DFT results

- CaF2 [Fm-3m]: PBEsol G_VRH 42.19 GPa, Hill Young's modulus EH 108.9 GPa, C11 166.6 GPa, C12 46.89 GPa, C44 33.29 GPa, νH 0.291 [lab value: shear modulus = 42.4 GPa (fluorite, 298 K, isotropic average), Young's modulus = 108 GPa (cubic, 293 K, polycrystal average from single-crystal data), C11 = 164.2 GPa (298 K, adiabatic), C12 = 46.55 GPa (fluorite, single crystal, 77 K, ultrasonic), C44 = 33.9 GPa (293 K), Poisson's ratio = 0.28 (polycrystal, hot forged)]
- Au2Al intermetallic [P-62m, no. 189]: rev-vdW-DF2 average volume per atom 16.7 Å³/atom
- thallium gallium aluminum arsenide (TlGa3Al2As6) [P3m1, no. 156], fixed TlGa3Al2P6 cell: PBEsol (remark: without LO-TO splitting) highest phonon wavenumber at q = 0 (without LO–TO splitting) 416 cm-1
- FeC2N2S2 [C2/m, no. 12]: r2SCAN+rVV10 (remark: not the ground state) mean shortest distance from S to any other atom 1.641 Å
- ScMnPb [P63/mmc]: r²SCAN electronic density of states near the Fermi level (within about 0.4 eV) 0.806 states/eV per atom, spin polarization near EF -39.21 %, G_VRH 36.82 GPa, Hill Young's modulus EH 93.20 GPa, C11 125.1 GPa, C12 67.80 GPa
- LaPtCu4 intermetallic [P-6m2, no. 187], fixed SrPtCu4 cell: HSE06 electronic density of states near the Fermi level (within about 0.2 eV) 0.410 states/eV per atom
- BaGa4Al3 intermetallic [P4/mmm, no. 123]: SG4 average volume per atom 21.0 Å³/atom
- cesium potassium lithium telluride (CsKLi2Te2) [P-3m1, no. 164]: HSE06 calculated electronic band gap 3.32 eV
- GaB2P2Sb [P3m1, no. 156]: HSE06 calculated electronic band gap 0.88 eV
- LaScAsTe [R3m, no. 160]: r²SCAN electronic density of states near the Fermi level (within about 0.2 eV) 0.672 states/eV per atom, average Fermi velocity 2.919 10⁵ m/s, orientationally averaged unscreened plasma frequency 2.682 eV, intraband plasma energy for polarisation parallel to the basal plane 3.110 eV, unscreened plasma frequency along c 1.495 eV, mean ρ0 × λ over crystal directions 23.04 10⁻¹⁶ Ω m²
- ZrSnS3Se [P3m1, no. 156]: SCAN+rVV10 ΔHf -1.13 eV per atom
- Fr2K2BrCl3 [Pm]: rev-vdW-DF2 (remark: doubtful: it includes the strain energy of another functional's geometry) E_mix (ref. FrKCl2 and FrKBr2, both R-3m) 3.415 meV atom⁻¹
- Mg2CdHgZn2Te6 [P2, no. 3]: r²SCAN (remark: without LO-TO splitting) highest phonon wavenumber at q = 0 (without LO–TO splitting) 264 cm-1
- Cd2Zn3S3Te2 [R3m, no. 160]: r²SCAN (remark: without LO-TO splitting) highest phonon wavenumber at q = 0 (without LO–TO splitting) 327 cm-1
- TiMoSSe3 [P3m1, no. 156], +0.8% biaxial strain parallel to (0001): HISS (remark: doubtful) calculated electronic band gap 0.26 eV
- BaSrCa2Ni4Si4 [I4mm, no. 107]: rSCAN (remark: doubtful: it includes the strain energy of another functional's geometry) ΔHf -0.52 eV per atom
- Ta3As [Pm-3n]: r²SCAN (remark: doubtful; without LO-TO splitting) highest phonon wavenumber at q = 0 (without LO–TO splitting) 236 cm-1
- Ga3BNSb3 [Amm2, no. 38]: LDA electronic density of states near the Fermi level (within about 0.2 eV) 0.200 states/eV per atom
- manganese boride (Mn2B) [I4/mcm, no. 140], pressure: 8 GPa: PBEsol+DMFT largest paramagnetic-state d-shell local moment at long times 0.302 μ_B, max. d-shell μ_inst 1.956 μ_B, mass enhancement m*/m 1.433
- ScZr2 intermetallic [I4/mmm, no. 139]: LDA (remark: doubtful: it includes the strain energy of another functional's geometry) ΔHf 0.07 eV per atom
- Ag2SbS3 [Imm2, no. 44]: r²SCAN min. optical phonon freq. at Γ (imag. as negative) 36.39 cm-1
- InGa3AsN3 [Pm, no. 6]: HSE06 ΔHf -0.19 eV per atom
- SrCaIr2Fe2Sn4 [C222, no. 21]: r²SCAN (remark: not the ground state) electronic density of states near the Fermi level (within about 0.2 eV) 0.524 states/eV per atom, spin polarization near EF -1.39 %, largest local magnetic moment (spin contribution) 3.062 μ_B
- Cd2HgSTe2 [I-4m2, no. 119]: HSE06 calculated minimum direct energy gap 0.785 eV